First-principles data

With DFT (PBE), we obtain for Pd4SiGe3 (Pm) (remark: doubtful: it includes the strain energy of another functional's geometry) an energy of mixing ΔE_mix (reference states: PdGe and PdSi, both in space group Pnma) of 4.534 meV atom⁻¹.